| compound | space group | system | method | result |
|---|---|---|---|---|
| RuInSn | P4/nbm | 2 + 2 superlattice | MACE-MPA-0 (machine-learned potential) | Hill-averaged shear modulus GH 50.24 GPa; aggregate Young's modulus Y (VRH) 128.5 GPa; VRH Poisson's ratio 0.279; aggregate compressional wave velocity VP 4.271 km s⁻¹; speed of sound (shear waves, polycrystal) 2.364 km s⁻¹; Debye temperature ΘD from the average sound velocity 286.0 K |
| LaYRh2In4 | Amm2 | 1 + 1 superlattice | PET-OMat-S (machine-learned potential) | Hill-averaged shear modulus GH 26.50 GPa; aggregate Young's modulus Y (VRH) 71.69 GPa; frequency of the highest optical mode at Γ in the computed cell 173.3 cm^-1; VRH Poisson's ratio 0.353; aggregate compressional wave velocity VP 3.793 km s⁻¹; speed of sound (shear waves, polycrystal) 1.809 km s⁻¹ |
| rhombohedral NbS₂H | No. 160 | - | rev-vdW-DF2 | Hill-averaged shear modulus GH 40.89 GPa; aggregate Young's modulus Y (VRH) 101.3 GPa; C11 243.1 GPa; C12 75.17 GPa; C13 13.09 GPa; C33 56.11 GPa |
| triclinic ordered HfZr₀.₅Ti₀.₅CSi | No. 1 | 2 + 2 superlattice | SevenNet-l3i5 (machine-learned potential) | Hill-averaged shear modulus GH 84.42 GPa; aggregate Young's modulus Y (VRH) 213.9 GPa; VRH Poisson's ratio 0.267; aggregate compressional wave velocity VP 5.718 km s⁻¹; speed of sound (shear waves, polycrystal) 3.225 km s⁻¹; Debye temperature ΘD from the average sound velocity 435.7 K |
| ZrTiTaVN2 | Pma2 | 2 + 2 superlattice | PET-OMat-S (machine-learned potential) | Hill-averaged shear modulus GH 99.84 GPa; aggregate Young's modulus Y (VRH) 257.4 GPa; VRH Poisson's ratio 0.289; aggregate compressional wave velocity VP 6.279 km s⁻¹; speed of sound (shear waves, polycrystal) 3.421 km s⁻¹; Debye temperature ΘD from the average sound velocity 483.8 K |
| Co4Fe2AlGa | P4/mmm | 1 + 1 superlattice | PET-OMat-S (machine-learned potential) | Hill-averaged shear modulus GH 91.93 GPa; aggregate Young's modulus Y (VRH) 238.6 GPa; VRH Poisson's ratio 0.297; aggregate compressional wave velocity VP 6.340 km s⁻¹; speed of sound (shear waves, polycrystal) 3.404 km s⁻¹; Debye temperature ΘD from the average sound velocity 499.6 K |
| WRh2 | Cmcm | - | SevenNet-0 (machine-learned potential) | Hill-averaged shear modulus GH 59.54 GPa; aggregate Young's modulus Y (VRH) 167.6 GPa; VRH Poisson's ratio 0.407; aggregate compressional wave velocity VP 5.087 km s⁻¹; speed of sound (shear waves, polycrystal) 2.014 km s⁻¹; Debye temperature ΘD from the average sound velocity 277.4 K |
| rhombohedral CoCuNiSi₃ | No. 160 | - | PET-OMat-S (machine-learned potential) | Hill-averaged shear modulus GH 36.44 GPa; aggregate Young's modulus Y (VRH) 101.1 GPa; C11 203.6 GPa; C12 125.8 GPa; C13 119.6 GPa; C33 213.3 GPa |
| tetragonal AgCuCdSnS₄ | No. 82 | - | MACE-MPA-0 (machine-learned potential) | Hill-averaged shear modulus GH 17.08 GPa; aggregate Young's modulus Y (VRH) 46.23 GPa; C11 63.30 GPa; C12 43.70 GPa; C13 47.87 GPa; C33 70.16 GPa |
| tetragonal Pt₂CuIn | No. 139 | - | SevenNet-l3i5 (machine-learned potential) | Hill-averaged shear modulus GH 42.98 GPa; aggregate Young's modulus Y (VRH) 118.8 GPa; C11 214.8 GPa; C12 142.4 GPa; C13 143.4 GPa; C33 225.6 GPa |
| orthorhombic ordered Ba₀.₅Sr₀.₅CuGe₂ | No. 38 | 1 + 1 superlattice | PET-MAD-S 1.6 (machine-learned potential) | Hill-averaged shear modulus GH 40.27 GPa; aggregate Young's modulus Y (VRH) 99.83 GPa; frequency of the highest optical mode at Γ in the computed cell 235.6 cm^-1; VRH Poisson's ratio 0.240; aggregate compressional wave velocity VP 4.362 km s⁻¹; speed of sound (shear waves, polycrystal) 2.552 km s⁻¹ |
| AlAg | P-3m1 | 4 + 4 superlattice | PET-MAD-S 1.6 (machine-learned potential) | Hill-averaged shear modulus GH 25.01 GPa; aggregate Young's modulus Y (VRH) 68.57 GPa; VRH Poisson's ratio 0.371; aggregate compressional wave velocity VP 4.260 km s⁻¹; speed of sound (shear waves, polycrystal) 1.931 km s⁻¹; Debye temperature ΘD from the average sound velocity 253.6 K |
| tetragonal YCoFeSiGe | No. 115 | 1 + 1 superlattice | PET-OMat-S (machine-learned potential) | Hill-averaged shear modulus GH 82.42 GPa; aggregate Young's modulus Y (VRH) 205.3 GPa; VRH Poisson's ratio 0.246; aggregate compressional wave velocity VP 6.097 km s⁻¹; speed of sound (shear waves, polycrystal) 3.540 km s⁻¹; Debye temperature ΘD from the average sound velocity 470.4 K |
| trigonal ordered In₀.₅Ga₀.₅P | No. 156 | 1 + 1 superlattice | GFN1-xTB (tight binding) | Hill-averaged shear modulus GH 32.90 GPa; aggregate Young's modulus Y (VRH) 85.50 GPa; VRH Poisson's ratio 0.299; Vickers hardness predicted by an empirical model 4.968 GPa; aggregate compressional wave velocity VP 5.204 km s⁻¹; speed of sound (shear waves, polycrystal) 2.784 km s⁻¹ |
| hexagonal NpAl₂ | No. 191 | - | MACE-MPA-0 (machine-learned potential) | Hill-averaged shear modulus GH 44.47 GPa; aggregate Young's modulus Y (VRH) 104.2 GPa; C11 103.5 GPa; C12 38.27 GPa; C13 27.07 GPa; C33 86.84 GPa |
| tetragonal AlGaSnBi₂ | No. 123 | 2 + 2 superlattice | PET-OMAD-S (machine-learned potential) | Hill-averaged shear modulus GH 6.76 GPa; aggregate Young's modulus Y (VRH) 19.43 GPa; VRH Poisson's ratio 0.438 |